DFT results

rev-vdW-DF2 predicts that Pb2CdSnSe4 in P2/m (remark: doubtful: it includes the strain energy of another functional's geometry) has an energy of formation of -0.51 eV per atom.
HSE06+D3 predicts that Ag2TeI6 in R-3 has a volume of 36.7 Å³ per atom.
r²SCAN gives AgLaSi in I4_1md ((001)-plane biaxial strain: +1.2%) a strain normal to the (001) plane of -1.040 %.
AM05 gives ZnAu2SiSe2Te2 in C2 a volume of 25.5 Å³ per atom.
PET-OMat-S+D3(BJ) (machine-learned potential) gives In5PSb4 in I-4 a bulk modulus of 45 GPa.
GGA-PBEsol predicts that Be4Se3O in P-43m has a bulk modulus of 98 GPa.
HSEsol gives InZn2CuSr in Imm2 a density of states within about 0.2 eV of the Fermi level of 0.446 states/eV per atom.
LDA predicts that Al6CuRh in Fm-3m (remark: doubtful) has a density of states within about 0.2 eV of the Fermi level of 0.379 states/eV per atom.